Computed values

[a learned potential, on a structure that the potential relaxed and DFT didn't] Hf2B2O7 (P41212): volume of the MLFF-optimized structure without DFT optimization = 9.36 Å³/atom, MLFF formation energy E_form of the MLFF-optimised structure without DFT re-optimisation = -3.256 eV atom⁻¹, MLP-predicted formation energy with respect to competing phases for a structure relaxed by the MLP only, without DFT = 121 meV atom⁻¹
[r2SCAN meta-GGA] MgIrSn (Fddd): compression modulus = 117 GPa
[G0W0@r2SCAN] Ta2Ba4K3Cs3O12 (Cm, no. 8): computed E_g^G₀W₀ = 4.61 eV
[r2SCAN+rVV10] cesium tantalum telluride CsTa6Te12 (P-1, no. 2): magnetic moment = 0.0 μB/atom
[r2SCAN+rVV10] niobium molybdenum indium boride NbMoInB2 (Immm, no. 71): magnetic moment = 0.0 μB/atom
[r2SCAN meta-GGA] cesium rhodium oxide CsRh3O6 (C2/m, no. 12): V/N = 14 Å³/atom
[r2SCAN meta-GGA] honeycomb IrLi2O3: formation energy = -1.6 eV atom⁻¹
[r2SCAN meta-GGA] MgCdZn3O5 (Pna21), (100) surface: specific surface energy = 1.1 J m-2
[r2SCAN meta-GGA] cobalt nickel silicide Co3NiSi4 (R3, no. 146), neutral missing Si atom: formation energy of a vacancy of the most electronegative species = 0.75 eV, vacancy-induced change in total magnetic moment = 0.00 μB
[DFT-LDA] thallium zirconium sulfide TlZr2S4 (P2_1/m, no. 11), compare: mixture: DFT-LDA bandgap E_g = 0.00 eV
[r2SCAN meta-GGA] warwickite-type MgScO4B: V/N = 10 Å³/atom
[r2SCAN meta-GGA] Mo6BiY11Ba18O54 (C2/m, no. 12): formation energy = -3.1 eV atom⁻¹